First-principles data

| Compound | Space group | Theory | Density of states at the Fermi energy [per eV per atom] |
|---|---|---|---|
| Y2Bi | I4/mmm | r2SCAN+rVV10 | 0.79 |
| LaIn2Ga2 | I4/mmm | DFT (r2SCAN) | 0.40 |
| Ru3MnY2 | R-3m, no. 166 | DFT (r2SCAN) | 0.78 |
| Al2Nb2Ta | P4/mbm, no. 127 | DFT (r2SCAN) | 0.33 |